DFT results

Compound; Symmetry; Method; net transport spin polarization along the majority-spin direction [%]; ω_p,min over all directions [eV]; ħω_p (largest principal component) [eV]; Resistivity–MFP product [10⁻¹⁶ Ω m²]; ρλ along the best axis [10⁻¹⁶ Ω m²]; ρλ along the worst axis [10⁻¹⁶ Ω m²]
Ru2SrSi2; No. 139; r²SCAN; 0.00; 2.64; 3.11; 25.4; 22.9; 32.9
B33 NiHf; -; r²SCAN; 0.00; 3.56; 4.23; 14.5; 11.9; 17.6
Ir2W; No. 63; r²SCAN; 0.00; 2.69; 6.09; 12.8; 7.2; 30.9
Al3FeNb2; No. 166; r²SCAN; -1; 3.43; 3.52; 17.1; 16.9; 17.5
Ni3Mn; No. 194; r²SCAN; 55; 5.33; 5.48; 9.3; 8.1; 10.1
Al2TaSc; No. 139; r²SCAN; 0.00; 3.86; 4.12; 13.3; 13.0; 14.2
ThCr2Si2-type SrCo2Si2; I4/mmm; r²SCAN; 0.00; 3.37; 4.33; 19.6; 17.1; 21.1
Ir4MnRe3; No. 25; r²SCAN; 0.00; 3.11; 3.52; 14.8; 12.8; 17.7